orthorhombic VNBr2 (Cmc2_1), non-spin-polarized by r2SCAN+rVV10 -> formation energy from the elements -0.78 eV per atom
K2FeO3 (C2/c) by r2SCAN+U -> formation energy from the elements -1.60 eV per atom